Task: estimate the HSE06 ΔSCF on r²SCAN geometries result for the fluorine–aluminum complex (FO–AlGa) in InGaZnO₄ in P2/m (Ga and Zn ordered in rows, charge +1, on the O site with 1 Ga at 1.94 Å and 3 In at 2.21 to 2.23 Å, atom: Al with 4 O at 1.77 to 1.91 Å and 1 F at 2.04 Å, part of the defect) (remark: such values missed their lab check, which had only other elements).
Answer: ΔEB(Al 2p) relative to Al_Ga (q = 0) 0.54 eV

Q: What does r²SCAN ΔSCF give for an In atom (with a share of the trapped electrons; neighbours O at 2.11, 2.13 and 2.31 Å; nearest metal In at 2.95 Å; 3.27 Å from the defect) at interstitial H (charge -1; as a hydroxyl; nearest metals In at 2.4 Å, In at 2.6 Å, Zn at 2.6 Å, In at 2.6 Å and In at 3.3 Å) in amorphous indium gallium zinc oxide with an atomic ratio of In:Ga:Zn = 2:1:1 (remark: not checked against measurements; a learned potential made the glass; it may ionize in a larger cell; metals trap two of the electrons, and in HSE06 such forms are almost never as stable as charge +1; without the cell's charged background, about 0.2 eV higher per unit of positive charge)?
A: The core-electron binding energy shift ΔCEBE of In 3d from the In mean in the defect-free film is -0.35 eV.

Q: What does HSE06 on r²SCAN geometries give for an In atom (neighbours O at 2.10, 2.13, 2.14, 2.20 and 2.31 Å; nearest metal Ga at 3.01 Å; 2.21 Å from the defect) at an O vacancy (charge +2; the missing O was bonded to 1 In and 2 Ga; nearest metals In at 2.2 Å, Ga at 3.0 Å, Ga at 3.0 Å, Zn at 3.1 Å and Ga at 3.4 Å) in amorphous In-Ga-Zn oxide (In:Ga:Zn = 1:1:2) (remark: such values missed their lab check, which had only other elements; a learned potential made the glass)?
A: The ¹¹⁵In quadrupolar coupling constant C_Q is 255 MHz and the asymmetry parameter η of the electric field gradient tensor is 0.79.

Task: estimate the rev-vdW-DF2//r²SCAN+rVV10 result for the reaction OH* + aniline → NHPh* + H2O (surface group's replacement) on hydroxylated α-Al2O3(0001), with 15.3 bridging OH per nm² (1.37 nm² cell) (remark: not checked against measurements).
Answer: pre-reaction adsorption energy, negative when bound -0.63 eV and reaction energy at the most stable site found, from separated reactants to separated products 0.77 eV

Q: What does r²SCAN with HSE06 band edges give for phosphorus replacing oxygen (PO) in cubic CeO₂ (under the most favourable growth conditions for the dopant, Δμ_P = -1.75 eV and Δμ_O = -3.28 eV relative to the elemental phases) (remark: not checked against measurements)?
A: The defect formation energy of the +4 charge state for EF at the valence band edge is -5.17 eV, the defect formation energy of the +3 charge state for EF at the valence band edge is -3.10 eV, the defect formation energy of the +2 charge state for EF at the valence band edge is 0.33 eV and the defect formation energy of the -1 charge state for EF at the valence band edge is 8.29 eV.

Q: What does harmonic transition-state theory on rev-vdW-DF2 give for RhF* → Rh* + F* on Rh(111) (remark: this method missed its lab check on barriers)?
A: The log10 of the forward rate coefficient in s⁻¹ at 200 °C is 4.7, the log10 of the forward rate coefficient in s⁻¹ at 300 °C is 6.1, the log10 of the forward rate coefficient in s⁻¹ at 400 °C is 7.0 and the base-10 logarithm of the per-site reverse rate constant in s⁻¹ at 300 °C and unit coverages is 11.8.

Q: What does HSE06 hybrid DFT give for Al₀.₇₅Sc₀.₂₅N (wurtzite), Gd content 4.17% of cation sites (fully relaxed, single Al₃₄Sc₁₂Gd₂N₄₈ SQS)?
A: The c-axis longitudinal speed of sound under open-circuit conditions is 8.82 km s⁻¹.

Q: What does DFT (PBEsol) give for Al2Y in Fd-3m (remark: not checked against measurements)?
A: The resistivity–mean free path product, constant-λ approximation is 16.9 ×10⁻¹⁶ Ω m².

Task: estimate the B2GP-PLYP-D3(BJ)//ωB97X-D3(BJ) result for the gas-phase electron-impact dissociative ionization CH₃CHFCH₃ + e⁻ → H⁺ + CH₃CFCH₃ + 2e⁻ (parent molecule: 2-fluoropropane) (remark: this method's mean absolute error is over its lab check's limit).
Answer: reaction threshold energy from thermochemistry at 0 K 17.62 eV

Q: What does PBE0-D3(BJ)//ωB97X-D3(BJ) give for the gas-phase EI fragmentation pathway Co(CO)₄ + e⁻ → [Co(CO)₃]⁺ + CO + 2e⁻ (remark: not checked against measurements)?
A: The reaction threshold energy from thermochemistry at 0 K is 8.47 eV.

Task: estimate the r²SCAN+rVV10 result for polar orthorhombic (Pca21) Hf0.5Zr0.5O2 with Ba on 3.12% of the cation sites and compensating vacancies on 1.56% of the O sites ((111) film at +2% biaxial strain, one quasi-random Zr16Hf15BaO63 cell, single domain, axis 1 the long one and 3 along the polarization as counted from fluorite) (remark: not checked against measurements).
Answer: elastic modulus C11 294 GPa, elastic modulus C22 350 GPa, elastic modulus C33 355 GPa, elastic modulus C23 108 GPa, elastic modulus C13 78 GPa and elastic modulus C12 102 GPa

Task: estimate the ωB97M-V//r²SCAN+rVV10 result for HfBr₄ on a-Si₃N₄ with 4.3 NH₂ and 4.3 NH per nm² (coverage 0.86 per nm², reacted: split into HfBr3 (on N) and Br (on Si), 1 Br-Hf bond opened) (remark: not checked against measurements; one small patch, and a learned potential made the glass; the surface is metastable, as it has a lower form; other products may be lower).
Answer: reactive adsorption energy from the gas (negative if exothermic) -2.41 eV